Computed values

Q: What does LAK ΔSCF on r2SCAN geometries give for a Ga atom (neighbours O at 1.83, 1.86 and 1.89 Å; H at 1.54 Å; nearest metal Ga at 3.06 Å; 1.54 Å from the defect) at interstitial H (charge -1; as H on metal; nearest metals Ga at 1.5 Å and In at 3.3 Å) in underdense amorphous InGaZnO4 of density 4.75 g/cm³ (remark: not checked against measurements; a learned potential made the glass; usually not the lowest form at this charge; without the cell's charged background, about 0.2 eV higher per unit of positive charge)?
A: The core-level Ga 2p binding-energy shift (relative to its element's mean in the defect-free film) is -0.19 eV.